Calculated properties

C3H5N3O5Sr [Ima2] / r2SCAN+rVV10 / field gradient Vzz (Sr) -3.71 ×10²¹ V/m² / field gradient's asymmetry (Sr) 0.70 / quadrupole coupling size (Sr) 27.4 MHz / highest NQR line (Sr) 4.37 MHz
C14H14N4O4 [P-1] / r2SCAN + SOC / r2SCAN gap with the coupling 1.92 eV
PuCe3Na4S8 [R-3m] / r2SCAN meta-GGA / electrons per atom (filled shells, S 3p) 4.8 / band centre from the valence band top (filled shells, S 3p) -3.19 eV
Nb3Y11O24 [P1] / r2SCAN shifted to the HSE06 gap / refractive index at 589 nm (at 25° from c) 2.02 / refractive index at 589 nm (at 50° from b) 2.07 / refractive index at 589 nm (at 39° from a) 2.08